Task: estimate the strained cells' stresses (r²SCAN+rVV10) result for ordered Mg0.25Cd0.5Zn0.25Se in No. 121 (temperature: 600, bands: hse06, carriers: electrons, doping: 19).
Answer: longitudinal modulus, as AMSET was given it 80 GPa

Q: What does DFT-r2SCAN give for Nb3Te2 in No. 139?
A: The resistivity at 300 K of a square wire 8 nm wide in r2SCAN is 34.9 μΩ cm.

Q: What does Meep, on r²SCAN with the gap of HSE06 give for strontium zincate in No. 62 (gap: HSE06, wavelength: 2000, pitch: 899, height: 1600)?
A: The efficiency of a flat lens's zone at 2000 nm is 43.8 %.

Q: What does r²SCAN+U give for Fe8Co3ZnO16 in No. 1?
A: The shear modulus is 72 GPa and the Young's modulus is 193 GPa.

Q: What does r²SCAN+rVV10 give for Sc3Ga4 in Immm?
A: The mean ε2 of the transitions between bands from 800 to 2500 nm is 30.8, the mean absorption of a small sphere in water from 700 to 1350 nm is 6.2 μm² per μm³ and the mean absorption of a small sphere in water from 400 to 700 nm is 16.0 μm² per μm³.

Q: What does rev-vdW-DF2 give for AlScCO in No. 166?
A: The density is 3.54 g/cm³.

Q: What does DFT-r2SCAN give for Zn3Rh2Ni in No. 164?
A: The formation energy is -0.39 eV per atom.

Task: estimate the r²SCAN+U+rVV10 result for CuPbAsO4 in No. 13.
Answer: magnetic moment 0.00 μB per atom